Computed values

[DFT-HSE06] orthorhombic Rb2AuCl [Cmcm], [010] axis strained uniaxially by -1.2% (remark: without LO-TO splitting): ω_max(Γ) = 150 1/cm
[DFT (LDA)] orthorhombic Al2PNbO8 [Cmmm]: effective mass of electrons = 0.94 m_e
[DFT (LDA)] orthorhombic CaF2 [Pnnm]: ΔEf = -4.1 eV atom⁻¹ [experimental value: CaF2 (fluorite, Fm-3m): formation enthalpy = -1215 kJ/mol (298 K)]
[DFT-PBEsol] tetragonal Zn2SnSiP4 [I-4]: hole eff. mass (directional harmonic avg.) = 0.223 m_e, G_VRH = 46.40 GPa, Young's modulus (Voigt–Reuss–Hill average) = 117.0 GPa, C11 = 124.2 GPa, C12 = 58.98 GPa
[DFT-r2SCAN] monoclinic KNaTl2I4 [P2/m], [100] axis strained uniaxially by +3% (remark: without LO-TO splitting): ω_max(Γ) = 125 1/cm
[DFT-HSE06] tetragonal Zr5Co4Cu [P4/mmm]: theoretical band gap Eg = 0.0 eV
[optB88-vdW] trigonal Fe2Al3 [P-3m1], fixed Fe2Ga3 cell: total magnetic moment per atom = 0.7 μB/atom
[DFT-HSE06] Y4RuCo [I422], on the lattice of Sc4RuCo (remark: without LO-TO splitting): ω_max(Γ) = 247 1/cm
[HISS] tetragonal AgCuZnSnTe4 [I-4]: theoretical direct gap Eg,dir = 0.694 eV
[HSE12s] TiPtPd [P4/nmm]: average DOS within approximately ±0.2 eV of the Fermi level = 0.414 states/eV per atom
[DFT-PBEsol] tetragonal WNi3In2 [P4/mmm]: C33 = 204.8 GPa, C44 = 92.06 GPa, VRH Poisson's ratio = 0.348, longitudinal wave velocity of the polycrystalline aggregate = 4.669 km/s, vt (polycrystal) = 2.252 km/s, θD from the mean sound velocity = 311.4 K
[SevenNet-l3i5 (machine-learned potential)] rhombohedral Ni5AuSn6 [R-3], ε_biax = -2.25% in the (0001) plane: atomic volume = 18 A^3/atom
[DFT-r2SCAN] Zr2NiP [Amm2]: λ = 0.550, electronic mean free path at T = 300 K = 2.454 nm
[DFT-PBEsol] tetragonal Pd2InGa [P4/mmm]: room-temperature resistivity = 18 micro-ohm cm
[PET-MAD-S 1.6 (machine-learned potential)] hexagonal Ti6GaSn2 [P-62m]: C44 = 71.22 GPa, VRH Poisson's ratio = 0.314, longitudinal wave velocity of the polycrystalline aggregate = 5.350 km/s, vt (polycrystal) = 2.784 km/s, θD from the mean sound velocity = 352.6 K
[r²SCAN+SOC] monoclinic Sr2Lu2Cu2Se3S3 [Cm]: ΔEf = -1.8 eV atom⁻¹